bare W(110), reaction Ru(tmm)(CO)3 → Ru(tmm)(CO)3* (between the inhibitors; Ru(tmm)(CO)3 = tricarbonyl(trimethylenemethane)ruthenium) at a full inhibitor layer of (dimethylamino)trimethylsilane (bound by SiMe3(NMe2) → SiC5H14N* + ½ H2; 2.0 per nm²), 1.48 nm² cell, gas at 10 Pa
functional: transition-state theory on r2SCAN+rVV10
remark: not checked against measurements; from a constrained structure, not a true saddle; the top may be a constrained point on the way into the layer; with estimated vibrations
log10 of the net turnover frequency in s⁻¹ at 150 °C, neglecting competing reactions: -14.9
log10 of the net turnover frequency in s⁻¹ at 250 °C, neglecting competing reactions: -12.4
log10 of the net turnover frequency in s⁻¹ at 350 °C, neglecting competing reactions: -10.6

amorphous Al2O3 surface with an OH density of 7.2 nm⁻², reaction O-H* + benzaldehyde → O-(benzaldehyde·H)*, 1.11 nm² supercell, gas pressure 10 Pa
functional: transition-state theory on ωB97M-V//r2SCAN+rVV10
remark: r2SCAN+rVV10 missed its lab check on sticking probabilities; a higher saddle may lie on the way; no saddle was found; one patch of a glass that a learned potential made; other bonds change too; the path is probably at a poor site; the product can fall back, so it assumes a further step that takes 1 s; the slab has a lower form
log10 of the net turnover frequency in s⁻¹ at 150 °C, neglecting competing reactions: -5.0
log10 of the net turnover frequency in s⁻¹ at 250 °C, neglecting competing reactions: -6.9
log10 of the net turnover frequency in s⁻¹ at 350 °C, neglecting competing reactions: -8.3
log10 of the net turnover frequency in s⁻¹ at 450 °C, neglecting competing reactions: -9.3

model SiOCH: methylated a-SiO2, 2.8 Si-CH3 nm⁻², 1.4 OH nm⁻², reaction OH* + BuNH2 → C4H10N* + H2O (BuNH2 = butylamine), 1.45 nm² supercell, gas pressure 10 Pa
functional: transition-state theory on r2SCAN+rVV10
remark: this method missed its lab check on sticking probabilities; one patch of a glass that a learned potential made; the slab may have a lower form
log10 of the net turnover frequency in s⁻¹ at 150 °C, neglecting competing reactions: -7.1
log10 of the net turnover frequency in s⁻¹ at 250 °C, neglecting competing reactions: -6.0
log10 of the net turnover frequency in s⁻¹ at 350 °C, neglecting competing reactions: -5.2
log10 of the net turnover frequency in s⁻¹ at 450 °C, neglecting competing reactions: -4.6

bare copper(111), reaction HfCp(NMe2)3 → C11H22HfN3* + H* (by C-H scission; HfCp(NMe2)3 = (cyclopentadienyl)tris(dimethylamido)hafnium) at a full inhibitor layer of acetic acid (bound by AcOH → C2H3O2* + ½ H2; 6.7 per nm²), 1.48 nm² supercell, gas pressure 10 Pa
functional: transition-state theory on r2SCAN+rVV10
remark: not checked against measurements; a product has no bond to the surface, and might desorb; assumes that the H is carried off; the inhibitors move aside, over an unknown barrier; with estimated vibrations
log10 of the net turnover frequency in s⁻¹ at 150 °C, neglecting competing reactions: -22.0
log10 of the net turnover frequency in s⁻¹ at 250 °C, neglecting competing reactions: -18.3
log10 of the net turnover frequency in s⁻¹ at 350 °C, neglecting competing reactions: -15.8

amorphous HfO2 surface with an OH density of 6.7 nm⁻², reaction O-[C5H13O2Si]* + Hf(NMe2)4 → O-Hf(NMe2)3* + [C5H13O2Si]NMe2* (Hf(NMe2)4 = tetrakis(dimethylamido)hafnium) at a full inhibitor layer of trimethoxy(propyl)silane (bound by Si(nPr)(OMe)3 + H* → SiC5H13O2* + CH4O; 2.5 per nm²), less one molecule per cell,, 1.19 nm² supercell, gas pressure 10 Pa
functional: transition-state theory on HSE06-D3(BJ)//r2SCAN+rVV10
remark: not checked against measurements; a by-product's leaving isn't counted; from a constrained structure, not a true saddle; one patch of a glass that a learned potential made; other bonds change too; the product can fall back, so it assumes a further step that takes 1 s; the true top may be higher; with estimated vibrations
log10 of the net turnover frequency in s⁻¹ at 150 °C, neglecting competing reactions: -19.6
log10 of the net turnover frequency in s⁻¹ at 250 °C, neglecting competing reactions: -19.8
log10 of the net turnover frequency in s⁻¹ at 350 °C, neglecting competing reactions: -20.0

bare Mo(110), reaction GaMe3 → C3H8Ga* + H* (by C-H scission; GaMe3 = trimethylgallium), 1.12 nm² cell, gas at 10 Pa
functional: transition-state theory on r2SCAN+rVV10
remark: this method missed its lab check on sticking probabilities; a lower, reacted state exists; assumes that the H is carried off; with estimated vibrations
log10 of the net turnover frequency in s⁻¹ at 150 °C, neglecting competing reactions: 4.4
log10 of the net turnover frequency in s⁻¹ at 250 °C, neglecting competing reactions: 4.3
log10 of the net turnover frequency in s⁻¹ at 350 °C, neglecting competing reactions: 4.3
log10 of the net turnover frequency in s⁻¹ at 450 °C, neglecting competing reactions: 4.3

bare ruthenium(0001), reaction [C6H5N]H* + Hf(OtBu)4 → [C6H5N]Hf(OtBu)3* + tBuOH (Hf(OtBu)4 = tetrakis(tert-butoxo)hafnium) at a full inhibitor layer of aniline (bound by aniline → C6H6N* + ½ H2; 1.9 per nm²), 1.57 nm² supercell, gas pressure 10 Pa
functional: transition-state theory on optB88-vdW//r2SCAN+rVV10
remark: not checked against measurements; with estimated vibrations
log10 of the net turnover frequency in s⁻¹ at 150 °C, neglecting competing reactions: 1.2
log10 of the net turnover frequency in s⁻¹ at 250 °C, neglecting competing reactions: 0.6
log10 of the net turnover frequency in s⁻¹ at 350 °C, neglecting competing reactions: -0.1

non-crystalline Si3N4 with 4.3 surface NH2 and 4.3 surface NH per square nanometer, reaction Mo(CO)6 → Mo(CO)5* + CO at a full inhibitor layer of trichloro(propyl)silane (bound by Si(nPr)Cl3 + H* → SiC3H7Cl2* + HCl; 2.6 per nm²), 1.16 nm² supercell, gas pressure 10 Pa
functional: transition-state theory on ωB97M-V//r2SCAN+rVV10
remark: not checked against measurements; its edge-sharing tetrahedra may be unusually reactive; one patch of a glass that a learned potential made; the slab has a lower form; with estimated vibrations
log10 of the net turnover frequency in s⁻¹ at 150 °C, neglecting competing reactions: -21.1
log10 of the net turnover frequency in s⁻¹ at 250 °C, neglecting competing reactions: -17.1
log10 of the net turnover frequency in s⁻¹ at 350 °C, neglecting competing reactions: -14.4

TiN (100), bare, reaction [C5H7O2]* + Ru(C6H6)(chd) → [C5H7O2]Ru(C6H6)* + chd (Ru(C6H6)(chd) = (benzene)(1,3-cyclohexadiene)ruthenium) at a full inhibitor layer of acetylacetone (enol) (bound by Hacac → C5H7O2* + ½ H2; 3.4 per nm²), less one molecule per cell,, 1.78 nm² supercell, gas pressure 10 Pa
functional: transition-state theory on optB88-vdW//r2SCAN+rVV10
remark: not checked against measurements; a higher saddle may lie on the way; a spectator ligand has slipped on or left its metal; from a constrained structure, not a true saddle; its electronic state is in doubt; the separated products may be too high; with estimated vibrations
log10 of the net turnover frequency in s⁻¹ at 150 °C, neglecting competing reactions: -28.4
log10 of the net turnover frequency in s⁻¹ at 250 °C, neglecting competing reactions: -23.1
log10 of the net turnover frequency in s⁻¹ at 350 °C, neglecting competing reactions: -19.6